Simulation summary

Formula & Case & Theory & Remark & ⁹¹Zr anisotropic hyperfine coupling constant b (A∥ = a + 2b) [MHz] \\
\hline
baddeleyite (zirconium oxide) & Au$_\text{Zr}$ defect, charge -2, spin 1/2, about C1 symmetry, nucleus: Zr with 7 O at 2.07 to 2.30 Å, 3.05 Å from the atom with the most spin & DD-PBE0 on HSE06 geometries & hardly checked against measurements for such a metal; the isotropic part lacks core polarization & -0.23 \\